First-principles data

r²SCAN predicts that a Zn atom (bonded to 4 O at 1.95 to 2.03 Å) in a-InGaZnO$_{4}$ at a low density of 4.75 g/cm³ (sample 3, generated by quenching, no defect introduced) (remark: such values missed their lab check; a learned potential made the glass) has a quadrupole coupling C_Q of ⁶⁷Zn of 9.7 MHz and a field-gradient asymmetry η of 0.32.